ScTiPbN (#164), P-3m1 configuration, 0% heteroatomic pairs
functional: r2SCAN+SOC
computed band gap Eg: 0.00 eV

TiNb3Ga4 (#25)
functional: DFT-HSE06
E_form: -0.45 eV per atom